Calculated properties

copper bromide (Cu2Br13) (space group P-1, triclinic) by HSE06 → calculated band-gap energy 0.47 eV